Computed values

Q: What does PBEsol on r2SCAN+rVV10 geometries give for ferroelectric orthorhombic (Pca2_1) HfO2(001) sandwiched between short-circuited Si-terminated NiSi2(001) electrodes (8 cation layers, fluorite (C1) NiSi2 pseudomorphic to the film, single ferroelectric domain, abrupt junctions, P relative to centrosymmetric cubic fluorite) (remark: not checked against measurements; the electrode is strained by up to 6.7%; an electrode reconstructed)?
A: The internal electric field along the film normal (positive along the polarization) is -0.5 MV/cm.

Q: What does CCSD(T)//ωB97X-D3(BJ) give for the gas-phase dissociation Mo(NtBu)F → MoF + NtBu (remark: not checked against measurements; some of this molecule's thresholds have a large triples correction)?
A: The bond dissociation energy D_0 is 5.15 eV.

Task: estimate the r2SCAN+rVV10 on rev-vdW-DF2 geometries result for an ordered monolayer of the phosphonic acid C2H7O3P (R-PO(OH)2 → RPO3H* + H*, R = ethyl, H* on a surface anion) on uncovered (110) surface of TiO2 with the rutile structure (surface density 2.61 molecules per nm², 1 in each cell) (remark: this kind of calculation missed its lab check; sensitive to the slab's thickness; such changes were mostly too negative).
Answer: vacuum level shift ΔE_vac on coating, excluding band bending -1.47 eV

Q: What does r2SCAN+rVV10 give for the reaction O-SiH(NMe2)2* + tBuOH → O-SiH(NMe2)(OtBu)* + HNMe2 (co-reactant's ligand exchange; following O-H* + SiH(NMe2)3 → O-SiH(NMe2)2* + HNMe2; the grafted Si is bonded to one O of the surface) on α-cristobalite SiO2(101) with 4.9 single silanols per nm² (1.63 nm² cell) (remark: this method missed its lab check on barriers; a higher saddle may lie on the way)?
A: The energy barrier relative to the adsorbed reactants is 1.20 eV, the transition-state energy relative to the separated reactants is 0.31 eV, the activation barrier for the reverse reaction, starting from the adsorbed products is 1.16 eV and the overall barrier for reaction and desorption, taken as the largest uphill energy difference from any earlier to any later state is 1.20 eV.

Q: What does r2SCAN ΔSCF on r2SCAN+rVV10 geometries give for a C atom (in C6H17HfN2O; bonded to 3 H and C; one of 2 alike) of the adsorbed product of the step O-Hf(NEtMe)3* + H2O → O-Hf(NEtMe)2(OH)* + HNEtMe (earlier: Hf(NEtMe)4 binds at O-H and loses NEtMe as HNEtMe) on non-crystalline Ta2O5 carrying 4.7 OH per nm² of surface (surface coverage 0.79 nm⁻²) (remark: not checked against measurements; one small patch, and a learned potential made the glass; the surface is metastable, as it has a lower form; the product may have lower forms)?
A: The ΔBE(C 1s) vs. C bonded to 3 H and 1 C in Hf(NEtMe)4(g) is -0.77 eV, the initial-state C 1s CLS vs. C bonded to 3 H and C in gas-phase Hf(NEtMe)4 is -0.06 eV and the C 1s core-level shift, final-state (screening) term, referenced to C bound to 3 H and C in gaseous TEMAH is -0.71 eV.

Q: What does HSE06 on r2SCAN geometries give for a Ga atom (bonded to 5 O; 3.81 Å from the defect) at an O vacancy (charge 0; the missing O was bonded to 3 Ga; nearest metals Ga at 1.6 Å, Ga at 1.7 Å, Ga at 1.8 Å, Ga at 3.2 Å and Ga at 3.4 Å) in am-Ga2O3 (remark: such values missed their lab check; a learned potential made the glass)?
A: The ⁷¹Ga quadrupole coupling C_Q (eQV_zz/h) is -17.6 MHz.

Q: What does r2SCAN give for hafnium oxide (HfO2) (Pca2_1) (polar orthorhombic structure, axes b < c < a) (remark: on a k-mesh that may miss the band edges)?
A: The calculated band gap is 4.94 eV.
Measurements on HfO2 (phase not stated) find a band gap of 5.93 eV.

Q: What does r2SCAN+rVV10 with spin–orbit coupling give for an adatom of Cl on free-standing monolayer ZrNCl (β) (remark: such values missed their lab check)?
A: The (0/1-) level relative to the valence band maximum is 1.88 eV, the (0/1-) level's depth below the conduction band minimum is 0.31 eV and the ε(0/-1) vs. vacuum is -5.06 eV.

Q: What does r2SCAN+rVV10//rev-vdW-DF2 give for self-adsorbed atomic Rh on Rh(100) (lateral cell area: 1.16 nm²) (remark: not checked against measurements)?
A: The adlayer formation energy per adsorbate at 0.9/nm², with bulk Rh as the reference state is 0.84 eV, the adlayer formation energy per adsorbate at 13.8/nm², with bulk Rh as the reference state is -0.01 eV and the adlayer formation energy per adsorbate at 17.2/nm², with bulk Rh as the reference state is 0.09 eV.

Task: estimate the HISS result for Ga substituting for As near the interface of Al2O3 with the cation-terminated In0.5Ga0.5As(001) surface (8.0 Å into the In0.5Ga0.5As from interface 1, the upper cation-terminated (001) face of In0.5Ga0.5As against Al2O3, at a site bonded to 2 Ga + 2 In, Fermi level at the VBM of In0.5Ga0.5As, against α-Ga and grey As) (remark: one site in one model; a hybrid's energy for a metal is a doubtful reference; not checked against measurements).
Answer: defect formation energy in charge state +2 2.81 eV, defect formation energy in charge state +1 2.50 eV, defect formation energy in charge state 0 2.50 eV, defect formation energy in charge state -1 3.04 eV and defect formation energy in charge state -2 3.98 eV

Q: What does harmonic transition-state theory on optB88-vdW//rev-vdW-DF2 give for cleavage of hydrogen from surface-bound SiHBr3, with SiBr3 and H both staying adsorbed, on Mo5Si3(110) terminated by silicon (remark: the same calculation in rev-vdW-DF2 missed its lab check on barriers; the saddle is mainly another motion than the bond's breaking)?
A: The log₁₀ of the forward rate constant kf (s⁻¹) at 200 °C is 11.5, the log₁₀ of the forward rate constant kf (s⁻¹) at 300 °C is 11.7, the log₁₀ of the forward rate constant kf (s⁻¹) at 400 °C is 11.8, the log10(k_rev/s⁻¹) at 300 °C, per site at unit coverages is 1.2 and the log10 of the reaction probability per incident gas molecule at 300 °C is -0.2.

Task: estimate the PBEsol result for the point defect B_i in wurtzite GaN (in the q = +1 charge state).
Answer: nearest-neighbor B–N distance 1.29 Å, spring constant for stretching between boron and the closest nitrogen atom 63.0 eV/Å², nearest-neighbor B–Ga distance 1.93 Å, spring constant for stretching between boron and the closest gallium atom 15.3 eV/Å², 2nd to 4th shortest B–Ga interatomic distance 2.45 Å and bond-stretching force constant between boron and each of its 2nd to 4th closest gallium atoms 2.6 eV/Å²